compound  system  functional  remark  result
disordered RuO2 layer on Ru(0001), with 3.8 OH per nm² (a model of ruthenium's native oxide) versus amorphous SiO2 with 4.1 OH per nm²  initial uptake of HfCl4 with no inhibitor, 10 Pa precursor partial pressure  transition-state theory on optB88-vdW//r2SCAN+rVV10 (no better than guessing on published processes)  r2SCAN+rVV10 missed its lab check on sticking probabilities; first steps on ideal surfaces, not a film's selectivity; one patch of a glass that a learned potential made; the slab has a lower form; this approach missed its lab check on selectivity; uptake on oxidised Ru may be too high  log10(rate on oxidised Ru / rate on SiO$_{2}$) at 150 °C 0.0; log10(rate on oxidised Ru / rate on SiO$_{2}$) at 250 °C 0.0; log10(rate on oxidised Ru / rate on SiO$_{2}$) at 350 °C 0.0
gaseous MoOCl(NEt2)  name: chloro(diethylamido)oxomolybdenum  ωB97M-V//ωB97X-D3(BJ)  -  molybdenum 4d content of the orbital containing the added electron in the relaxed negative ion 72 %; molybdenum 5s content of the orbital containing the added electron in the relaxed negative ion 22 %; root-mean-square radius of the excess electron's orbital at the optimized anion geometry 1.6 Å
gaseous W(C6H6)(CO)2  name: (benzene)dicarbonyltungsten  binary-encounter-Bethe (BEB) theory on Hartree-Fock orbitals with an ωB97M-V threshold  not checked against measurements; Hartree-Fock's electronic state may differ from DFT's  electron collisional ionisation rate coefficient in a Maxwellian plasma with kT_e = 2 eV 2.5e-15 m³/s; electron collisional ionisation rate coefficient in a Maxwellian plasma with kT_e = 3 eV 1.2e-14 m³/s; electron collisional ionisation rate coefficient in a Maxwellian plasma with kT_e = 5 eV 4.9e-14 m³/s; electron collisional ionisation rate coefficient in a Maxwellian plasma with kT_e = 10 eV 1.9e-13 m³/s
Tl at the Σ7 (321)[-111] symmetric tilt grain boundary in fcc Au  one solute atom per 0.95 nm²  r²SCAN  not checked against measurements  free surface segregation energy E$_{seg}$ (bulk Au substitutional reference, most stable site on either fracture surface, exothermic negative) -1.47 eV
a-InZnO (In:Zn = 1:1)  O atom (bonded to 4 In; 3.12 Å from the defect) at an O vacancy holding two H (charge +2; as one H on metal and a hydroxyl; the missing O was bonded to 4 In; nearest metals In at 2.0 Å, In at 2.1 Å, In at 2.4 Å, In at 2.6 Å and In at 3.5 Å)  HSE06 on r2SCAN geometries  such values missed their lab check; a learned potential made the glass  oxygen-17 quadrupolar coupling C_Q 1.46 MHz
bare ruthenium(0001) versus amorphous HfO$_{2}$, OH coverage 6.7 nm⁻²  initial uptake of (cyclopentadienyl)tris(dimethylamido)hafnium after the inhibitor butanal (100 Pa; a layer with a one-molecule gap in each cell wherever it stays), 10 Pa precursor partial pressure  transition-state theory on optB88-vdW//r2SCAN+rVV10 (no better than guessing on published processes)  r2SCAN+rVV10 missed its lab check on sticking probabilities; first steps on ideal surfaces, not a film's selectivity; one patch of a glass that a learned potential made; this approach missed its lab check on selectivity; uptake on HfO2 is rough; uptake on Ru(0001) may be too high  log10(R_Ru(0001)/R_HfO$_{2}$) for uptake at 150 °C -3.6; log10(R_Ru(0001)/R_HfO$_{2}$) for uptake at 250 °C -5.0; log10(R_Ru(0001)/R_HfO$_{2}$) for uptake at 350 °C -5.9
amorphous Al2O3 with 7.2 OH per nm²  reaction O-H* + MoO2Cl2 → O-MoO2Cl* + HCl at a full inhibitor layer of hexamethyldisilazane (bound by SiMe3(NHSiMe3) + H* → SiC3H9* + SiC3H11N; 2.7 per nm²), less one molecule per cell,, 1.11 nm² cell, gas at 10 Pa  transition-state theory on optB88-vdW//r2SCAN+rVV10  not checked against measurements; one patch of a glass that a learned potential made; the slab has a lower form; with estimated vibrations  E$_{a}$(from adsorbed state, 400 °C) in the Arrhenius rate law 1.13 eV; log10[k(400 °C)/s⁻¹] for the adsorbed precursor state reacting 4.7; log10 of the back-reaction rate constant in s⁻¹ at 400 °C 8.0; Arrhenius activation energy for desorption of the gaseous product at 400 °C 0.41 eV; log10(k$_{des}$/s⁻¹) of the gaseous product at 400 °C 12.5; log10 of the reactive sticking probability at 400 °C -4.1
gaseous Zr(SH)2⁻  anion of: bis(sulfanyl)zirconium  ωB97M-V//ωB97X-D3(BJ)  -  spin multiplicity of the lowest electronic state 2
CH$_{3}$C(C)C(CH$_{2}$)(CH$_{3}$)O* dissociation to CH$_{3}$C(C)C(CH)(CH$_{3}$)O* + H* at the (0001) surface of ruthenium  -  harmonic transition-state theory on optB88-vdW//rev-vdW-DF2  the same calculation in rev-vdW-DF2 missed its lab check on barriers  log10 k$_{f}$(200 °C) in s⁻¹ 7.5; log10 k$_{f}$(300 °C) in s⁻¹ 8.5; log10 k$_{f}$(400 °C) in s⁻¹ 9.2; log10 of the reverse rate coefficient in s⁻¹ per surface site at 300 °C, for unit coverages of the reacting species 7.2
amorphous HfO2 on amorphous Al2O3  O atom (bonded to 1 Al at 1.84 Å and 3 Hf at 2.07 to 2.46 Å; 0.5 Å into the amorphous HfO2 from the interface) in a stack  PBEsol ΔSCF on HSE06 geometries  atoms' shifts narrowly missed their lab check; one small model of the interface  O 1s core-level shift with respect to the mean binding energy in the a-HfO$_{2}$ interior 0.56 eV; initial-state O 1s core-level shift with respect to the average line position inside the a-HfO$_{2}$ 0.23 eV; final-state screening component of the O 1s XPS shift from the mean line in the bulk-like region of the amorphous HfO$_{2}$ 0.33 eV
Al$_{3}$Ti thermal ALD with alternating Ti(C$_{6}$H$_{6}$)$_{2}$ and Al(CH$_{3}$)$_{3}$ pulses, Ti(C$_{6}$H$_{6}$)$_{2}$ first, on Al-terminated Al$_{3}$Ti(110)  doses: 10 Pa for 2 s then 100 Pa for 10 s, with 5 s purges  a mean-field microkinetic model on RPBE//rev-vdW-DF2 (worse than guessing on published processes)  this model missed its lab check; the model has no sink for the precursor's carbon, so any that stays limits growth; saturation is unsure, as dense layers rebuild the surface; no growth of Al3Ti, with solid C favoured; that may be false, as this functional puts deposition too far uphill; the co-reactant alone keeps depositing its own metal; not yet steady  net growth per cycle of aluminum at a deposition temperature of 300 °C 0.45 atoms/nm²; net growth per cycle of titanium at a deposition temperature of 300 °C 0.00 atoms/nm²
InGaZnO$_{4}$ quenched into the amorphous state at 270 K ps⁻¹  O atom (bonded to 2 In and 1 Ga; to 3 In and 1 Ga without the defect; 3.11 Å from the defect) at an O vacancy (charge 0; the missing O was bonded to 2 In and 1 Ga; nearest metals In at 1.7 Å, In at 1.8 Å, Ga at 2.4 Å, Ga at 3.5 Å and In at 3.7 Å)  LAK on r2SCAN geometries  such values missed their lab check; a learned potential made the glass; includes a lasting rearrangement of the glass  oxygen-17 quadrupolar coupling C_Q 3.91 MHz
the reaction Ir(MeCp)(cod)(g) + 28 HCOOH(g) → Ir(s) + 42 CO(g) + 47/2 H2(g) + 14 H2O(g)  cod: 1,5-cyclooctadiene  optB88-vdW//rev-vdW-DF2  this method missed its lab check, putting depositions too far uphill  reaction energy from total electronic energies 42.39 eV; free energy change of the reaction at 200 °C, 1 bar of each gas 0.80 eV; free energy change of the reaction at 300 °C, 1 bar of each gas -6.37 eV; free energy change of the reaction at 400 °C, 1 bar of each gas -13.56 eV
clean (110) surface of molybdenum  bis(ethylcyclopentadienyl)ruthenium adsorbed on a full inhibitor layer of aniline (bound by aniline → C6H6N* + ½ H2; 2.6 per nm²), less one molecule per cell,, cell footprint 1.54 nm²  transition-state theory on r2SCAN+rVV10  not checked against measurements; with estimated vibrations  Arrhenius desorption activation energy of the intact molecule at 250 °C 1.25 eV; log10(A$_{des}$ / s⁻¹) for molecular desorption at 250 °C 18.4; decadic logarithm of the molecular desorption rate constant in s⁻¹ at 150 °C 3.5; decadic logarithm of the molecular desorption rate constant in s⁻¹ at 250 °C 6.4; decadic logarithm of the molecular desorption rate constant in s⁻¹ at 350 °C 8.3
Al on Si's site in a stack of amorphous SiO2 between Ru(0001) electrodes with 1.1 more O per nm²  2.6 Å from the electrode's outer plane at interface 1, at a site bonded to 4 O, 10.5×10¹³ per cm²  HSE06  one site in one model; run without spin  number of electrons transferred from the defect to the electrode (Bader) -0.46; net Bader charge of the Al atom 2.58 e
m-zirconium(IV) oxide  Mg$_\text{Zr}$, q = -2, defect density 1×10²⁰ cm⁻³, without phonon-carrier scattering, orientational average  PBEsol (partly with r2SCAN force constants) + T-matrix and Boltzmann transport  the same calculation in r2SCAN missed its lab check on dopants that give free carriers; the defect's scattering is probably a little low; the host's anharmonic force constants fit less well than usual  lattice thermal conductivity reduction at 300 K 14 %; thermal resistivity increment ΔW (300 K) 15 m K/kW